Simulation summary

formula, space group, method, remark, total magnetic moment per atom [μB per atom]
HfCo₄Si₂, P4₂/mnm, DFT (r2SCAN), -, 0.8
AgIn₁₅Mo₈O₄₈, Cm, r2SCANh, -, 0.0
SmGaN, P4/nmm, DFT (r2SCAN), 4f moments left out, 0.0
Au₄Bi₂Sb₃, P6₃/mmc, r2SCAN+D4, -, 0.0
RuV(BO3)2, R-3, DFT (r2SCAN), -, 0.1
MgSnF₄, P-1, DFT (r2SCAN), -, 0.0
YTaN₂, Pnma, DFT (r2SCAN), -, 0.0
Bi2Ge3Te6, R-3m, r2SCAN+rVV10, -, 0.0
NaY2S3, P-3m1, DFT (r2SCAN), -, 0.0
Ba₂ZnTeO₆, R-3m, r2SCAN+rVV10, -, 0.0
Cd2Zn2AsPI2, Pc, r2SCANh, -, 0.0
SrLaBiZnO6, P21, DFT (r2SCAN), -, 0.0
Nb₁₁WB₁₂, Pm, DFT (r2SCAN), -, 0.0
La₄Se, P4/nmm, r2SCAN+rVV10, -, 0.0
Ba2Sc6Te9, P-62m, DFT (r2SCAN), the magnetic order is undecided, 0.0
BaSr₅Al₂₀Si₄, P4/mmm, DFT (r2SCAN), -, 0.0